At the PBE+D3(BJ) level, CuTa2P3F3 [Cm] (remark: doubtful) shows a total density of states (TDOS) at E_F of 0.341 states/eV per atom.
At the PBE+D4 level, beta-InGaO3 (uniaxially strained by -1.5% along [010]) shows a total energy per atom referenced to zero strain of 1.932 meV per atom and an applied uniaxial stress (σ > 0 for tension) of -3.277 GPa.
According to DFT (r2SCAN), sodium gold rhenium oxide (NaAuRe2O8) [I-4] has a m_e* of 0.83 m_e.
According to GFN1-xTB (tight binding), carbon [R-3m] (biaxial ε_∥ = +1.2%, (0001) plane) has a total energy per atom referenced to zero strain of 11.15 meV per atom and a ⟨σ_∥⟩ (tension positive) of 16.62 GPa.
At the DFT (r2SCAN) level, HfZr3O8 [P-4m2] (-0.75% biaxial strain in the (001) plane) shows a calculated min. direct gap of 4.706 eV.
According to CHGNet 0.3.0+D3(BJ) (machine-learned potential), liberite (lithium beryllium silicate) (+2.25% strain along the [010] axis, no transverse cell relaxation) has a total energy per atom referenced to zero strain of 2.154 meV per atom and an applied uniaxial stress (σ > 0 for tension) of 3.457 GPa.
According to PET-MAD-S 1.6 (machine-learned potential), NbNF [Cmmm] has an average volume per atom of 12.6 Å³ per atom.
According to r2SCAN+D3(BJ)+SOC, Pt3S2Se4 [P-3m1] (remark: doubtful: it includes the strain energy of another functional's geometry) has an enthalpy of formation of -0.43 eV per atom.
According to MACE-MPA-0 (machine-learned potential), Pd4GeSi [P-6m2] (remark: without LO-TO splitting) has a highest phonon wavenumber at q = 0 (without LO–TO splitting) of 265 cm⁻¹.
According to r2SCAN+D3(BJ), wurtzite CuCl [P63mc] has a harmonic mean of the directional hole effective masses of 1.164 m_e. Experimentally, CuCl (F-43m) has a hole mass of 2 m_e.
According to DFT (PBEsol), Hf2CN [R-3m] has a length of lattice vector a of 3.219 Å, a unit-cell edge length c of 15.76 Å, a mass per unit volume of 13.49 g cm⁻³ and an average nearest-neighbor distance ⟨d_NN⟩ of 2.271 Å.
At the PET-MAD-S 1.6 (machine-learned potential) level, B2 CuZr shows a relative energy E_rel (reference: Cm structure) of 51.65 meV per atom.
According to PET-OMat-S (machine-learned potential), scandium orthoniobate [Cmmm] (uniaxially strained by +3% along [010]) has an average volume per atom of 12.6 Å³ per atom.
According to vdW-DF2, zirconium molybdenum chromium nitride (Zr2Mo5CrN8) [P2/m] (at a pressure of 3 GPa) has a near-Fermi-level density of states (DOS, window half-width ≈ 0.4 eV) of 0.534 states/eV per atom.
At the r2SCAN+rVV10 level, indium aluminum phosphide (InAl2P3) [P3m1] (remark: doubtful) shows a near-Fermi-level density of states (DOS, window half-width ≈ 0.2 eV) of 0.312 states/eV per atom.
At the r2SCAN+rVV10+SOC level, Sn4C3Ge [P3m1] (remark: doubtful: it includes the strain energy of another functional's geometry) shows an enthalpy of formation of 0.74 eV per atom.